With rev-vdW-DF2, we obtain for SiH₂CH₃ adsorbed on Si-terminated PtSi(011) (b < a < c) precovered with 15.8 Si nm⁻² (cell cross-section 1.58 nm^2) (remark: the surface itself rearranges; the layer rearranges into a lower form than its reference; the search may have missed a lower arrangement of the layer) a net Bader charge on the adsorbate of 0.19 e, a work function change on adsorption of -0.06 eV and a highest harmonic wavenumber of the adsorbate of 3020 cm-1. Calculations on the band of the bend of OH bonded to In and Si (one mode per cell) at the reacting site after the step In-O-H* + HfCl4 → In-O-HfCl3* + HCl (earlier: InMe3 binds at O-H and loses Me as CH4, then H2O replaces the grafted group's Me with OH, releasing CH4 (twice)) on α-cristobalite SiO₂(101) with a single-silanol density of 4.9 nm⁻² (supercell cross-section 1.6 nm²) with DFT-PBEsol (remark: such values missed their lab check in r2SCAN+rVV10; another conformer than in r2SCAN+rVV10; the product may have lower forms) yield a harmonic wavenumber of 1112 cm-1. Calculations on interstitial Mo in theta-Al2O3 in C2/m (in the lowest form on its migration path) with DFT-r2SCAN (remark: a rival form or path lies close; the supercell may bias an open shell's anisotropy; not checked against measurements) yield a lowest principal value of the elastic dipole (positive if it expands the crystal) (charge +2, Fermi level at the valence band top) of -1.4 eV, a middle principal value of the elastic dipole (positive if it expands the crystal) (charge +2, Fermi level at the valence band top) of 18.0 eV and a highest principal value of the elastic dipole (positive if it expands the crystal) (charge +2, Fermi level at the valence band top) of 45.9 eV. With rev-vdW-DF2//r2SCAN+rVV10, we obtain for the reaction In(CF3COO)2* + F* + CF3COOH(g) → In(CF3COO)3* + HF(g) at a top In atom (originally bonded to 6 F) on InF3(01-12) (1.17 nm² cell) (remark: not checked against measurements; a state may be metastable) a reaction energy of the ligand's uptake of 0.46 eV. With DFT-r2SCAN, we obtain for an O atom (bonded to 2 In and 2 Zn; to 1 In and 3 Zn without the defect; 2.81 Å from the defect) at an O vacancy holding one H (charge -1; as H on metal; the missing O was bonded to 1 In and 3 Zn; nearest metals Zn at 1.9 Å, Zn at 2.1 Å, Zn at 2.1 Å, In at 2.2 Å and Zn at 3.1 Å) in amorphous indium-zinc oxide (1:3 In:Zn) (remark: such values missed their lab check; a learned potential made the glass; it may ionize in a larger cell; metals trap two of the electrons, and in HSE06 such forms are almost never as stable as charge +1) a quadrupole coupling C_Q of ¹⁷O of -3.08 MHz and a field-gradient asymmetry η of 0.45. Calculations on HF₂⁻-mediated Si–N bond breaking in the Si(NH₂)₃-NH₂ cluster model of silicon nitride in water (microsolvated with 1 extra H2O, 1 mol·L⁻¹ etchant, associative (via adduct)) with PBE0-D3(BJ)/SMD//B3LYP-D4 (remark: this method missed its lab check; with so few waters the barrier may be far off; ωB97M-V's Si-N barriers are far below those from measured etch rates) yield a Gibbs energy barrier at 25 °C (largest rise from the reactants or any minimum reached first) of 61.2 kJ/mol and a log10 of the Eyring rate per bond in s⁻¹ (25 °C, 1 mol/L of etchant) of 2.1. With DFT-r2SCAN, we obtain for Ti on Ta's site in amorphous Ta39Al14N47 (mean over sites) (remark: not checked against measurements; a learned potential made the glass; sites were chosen for an easy hop of the host's atom) a binding energy to a neighbouring Ta vacancy (positive if they attract) of -0.22 eV, a barrier to hop into a neighbouring Ta vacancy of 0.99 eV and an activation energy of the vacancy hop relative to Ta's own (barrier difference less binding) of -0.26 eV. Calculations on the removal of one surface atom as SiS(g) on C54-TiSi₂(001), restructured from the clean surface, after adsorbing 11.5 S per nm² (1.57 nm^2 surface supercell) with RPBE//r2SCAN+rVV10 (remark: not checked against measurements; a rebuilt layer, which a real surface needn't reach; an upper bound) yield a removal energy (at the easiest site found, with any ligands taken from the surface) of 2.03 eV. Calculations on the gas-phase protolysis MoHCp(CO)3 + HCOOH → Mo(HCOO)Cp(CO)3 + H2 with transition-state theory with Eckart tunneling on ωB97M-V//ωB97X-D3(BJ) (remark: this method missed its lab check on rates) yield a log10 of the reaction probability per collision (100 °C, high-pressure limit) of -28.4, a log10 of the reaction probability per collision (200 °C, high-pressure limit) of -23.5, a log10 of the reaction probability per collision (300 °C, high-pressure limit) of -20.2 and a log10 of the reaction probability per collision (400 °C, high-pressure limit) of -17.9. Calculations on F on O's site next to N on O's site in HfZrO4 in Pc (polar orthorhombic phase, Hf and Zr in alternate (001) planes, charge +1, spin 1/2, on the O site with 1 Hf and 2 Zr at a mean 2.11 Å and the O site with 2 Hf and 1 Zr at a mean 2.11 Å, about C1 symmetry) with PBEsol on HSE06 geometries (remark: this charge is never the stable one) yield a net spin on all the F atoms of 0.00 electrons, a net spin on all the Hf atoms of 0.00 electrons, a net spin on all the N atoms of 0.76 electrons, a net spin on all the O atoms of 0.25 electrons and a net spin on all the Zr atoms of 0.00 electrons. With G0W0@ωB97X-D3(BJ)//ωB97X-D3(BJ), we obtain for gaseous Ir(acac) (name: (acetylacetonato)iridium) (remark: not checked against measurements) a binding energy of occupied level 7 (counted from the highest, with levels of like energy grouped) of 11.9 eV, a binding energy of occupied level 8 (counted from the highest, with levels of like energy grouped) of 13.2 eV, a binding energy of occupied level 9 (counted from the highest, with levels of like energy grouped) of 13.5 eV, a binding energy of occupied level 10 (counted from the highest, with levels of like energy grouped) of 14.1 eV, a binding energy of occupied level 11 (counted from the highest, with levels of like energy grouped) of 14.4 eV and a binding energy of occupied level 12 (counted from the highest, with levels of like energy grouped) of 14.4 eV. Calculations on the conversion of adsorbed NH₃ to adsorbed NH₂ plus adsorbed hydrogen on Ru(0001) covered beforehand by 1.3 COD per nm² (1.59 nm² cell, cod: 1,5-cyclooctadiene) with harmonic transition-state theory on RPBE//rev-vdW-DF2 (remark: any barrier to entering the layer is left out) yield a log10 of the reaction probability per collision from the gas (300 °C, if the layer doesn't block it) of -9.4. Calculations on bismuth-site boron in monoclinic BiSbTe₃ in P2/m, No. 10 (chemically ordered alloy) with DFT-HSE06 (remark: a further charge may be stable; this method missed its lab check) yield an only stable charge of 0.00 e. Calculations on an I atom (bonded to 2 Zn of the surface) of reacted SiH2I2 (split into H2ISi (on O and Zn) and I (on Zn)) on pristine wurtzite ZnO(10-10) (θ = 0.75 nm⁻²) with PBEsol ΔSCF on r2SCAN+rVV10 geometries (remark: not checked against measurements; other products may be lower) yield a core-level I 3d5/2 binding-energy shift (relative to I bonded to Si in gaseous SiH2I2) of -1.66 eV. With HSE06 ΔSCF on r2SCAN geometries, we obtain for the complex formed by zirconium-site titanium and zirconium-site lanthanum in monoclinic ZrO₂ in P2₁/c, No. 14 (charge -1, atom: O with 3 Zr at 2.04 to 2.13 Å, 2.8 Å from the defect) (remark: such values missed their lab check) a core-level O 1s binding-energy shift (relative to the same site in the perfect crystal) of -0.87 eV and a core-level O 1s binding-energy shift (relative to the mean over O's sites in the perfect crystal) of -0.62 eV. Calculations on one impact of a neutral 15 eV Ar atom on rearranged form of bare β-Si3N4(0001) (incident along the normal, aimed at a point 0.1 Å from the middle of the widest gap between the top atoms, on a line that passes 0.24 Å from N 1.7 Å below the top and 1.54 Å from Si 1.9 Å below the top, slab at 0 K) with r2SCAN molecular dynamics (remark: not checked against measurements; one trajectory, not a mean) yield a kinetic energy of the reflected Ar of 4.22 eV, a share of its energy that the reflected Ar keeps of 28.1 %, an exit angle of the reflected Ar (from the normal) of 20 degrees and a scattering angle of the reflected Ar (from its incident direction) of 160 degrees. With DFT-HSE06, we obtain for an O vacancy near the interface of orthorhombic HfO2(100) on amorphous SiO2 (0.4 Å into the orthorhombic HfO2 from interface 2, at a site bonded to 2 Hf) (remark: one site in one model; a metastable level; this method missed its lab check; includes rebonding) a vertical level above valence band of orthorhombic HfO2 (charge +2 to +1) of 5.86 eV, a relaxation energy after the vertical transition (charge +2 to +1) of 1.16 eV, a vertical level above valence band of orthorhombic HfO2 (charge +1 to +2) of 2.51 eV, a relaxation energy after the vertical transition (charge +1 to +2) of 2.19 eV and a mass-weighted displacement ΔQ between the charge states (+2/+1) of 15.2 amu^½ Å. With DFT-HSE06, we obtain for an O vacancy with added 2 F near the interface of SiO2 on Si0.75Ge0.25(001) strained to Si (at a depth of 0.4 Å in amorphous SiO₂ from interface 1) (remark: one site in one model; one charge is only metastable; this method missed its lab check) a transition level above valence band of Si0.75Ge0.25 (+2/0) of -0.69 eV. With harmonic transition-state theory on r2SCAN+rVV10//rev-vdW-DF2, we obtain for Rh(CH₂CHCH₂)(CO)₂* → Rh(CH₂CHCH)(CO)₂* + H* on Rh(211) precovered with 1.9 CH₂CHCH₂/nm² (cell cross-section 1.07 nm^2) (remark: the same calculation in rev-vdW-DF2 missed its lab check on clean surfaces' barriers; the slab's lower magnetic state isn't used; may be too fast, as any rise to the separated fragments isn't counted) a log10 of the reaction probability per collision from the gas (300 °C, if the layer doesn't block it) of 0.0. Calculations on the gas-phase ligand exchange MoO2(acac)2 + Al(CH3)3 → MoO2(acac)(CH3) + Al(acac)(CH3)2 (acac: acetylacetonate) with ωB97X-D3(BJ) yield a Mo-O distance (reacting bond in the first reactant) of 2.00 Å, a Mo-O Mayer bond order (reacting bond in the first reactant) of 0.95, a Hirshfeld charge on the Mo in the first reactant of 0.93 e, a Al-C distance (reacting bond in the second reactant) of 1.96 Å, a Al-C Mayer bond order (reacting bond in the second reactant) of 1.05 and a Hirshfeld charge on the Al in the second reactant of 0.59 e. Calculations on B at the Ru(0001)/β-Si₃N₄(0001) coincidence interface (Γ = 1/1.58 atoms/nm², 25:3 interface supercell, twisted by 30°, Si₃N₄ lattice strained 2.6% and 2.6%) with DFT-PBEsol (remark: the same calculation in r2SCAN missed its lab check; an idealized interface, with no sites tried inside the Si3N4; a lower, rearranged form isn't counted; the fracture surfaces are metastable; includes a transfer of charge that parted faces wouldn't have) yield a Rice-Wang change in the work of separation per solute atom (negative if embrittling) (solute on the Si3N4 fracture surface) of 0.74 eV. With LAK on r2SCAN geometries, we obtain for a Zn atom (bonded to 4 O at 1.91 to 1.99 Å) in amorphous gallium-zinc oxide (1:1 Ga:Zn) (sample 7, generated by quenching, no defect introduced) (remark: such values missed their lab check; a learned potential made the glass) a quadrupole coupling C_Q of ⁶⁷Zn of 19.5 MHz. Calculations on the gas-phase ligand exchange via proton transfer Al(CH₃)₂Cl + CH₃C(O)OH → Al(CH₃C(O)O)(CH₃)Cl + CH₄ with r2SCAN-D4//ωB97X-D3(BJ) yield a reaction enthalpy at 298 K of -219.8 kJ/mol. Calculations on an O atom (bonded to 2 In, 1 Ga and 1 Zn; 3.47 Å from the defect) at an O vacancy with one H 2.7 Å away (charge -1; as H on metal; the missing O was bonded to 2 In and 1 Zn; the metals nearest to the vacant site are Zn at 1.7 Å, In at 1.7 Å, In at 2.3 Å, Zn at 3.2 Å and In at 3.3 Å) in amorphous InGaZnO₄ with a low mass density of 5.53 g cm⁻³ with HSE06 on r2SCAN geometries (remark: such values missed their lab check; a learned potential made the glass; metals trap two of the electrons, and in HSE06 such forms are almost never as stable as charge +1) yield a quadrupole coupling C_Q of ¹⁷O of -3.19 MHz.